Compound  Case  Functional  Distance from Ge to N (the 4 nearest N) [Å]  Stretching force constant between Ge and N (the 4 nearest N) [eV/Å²]
AlN  Ge(Al) defect, charge +1  HSE06 hybrid DFT  1.88  12.6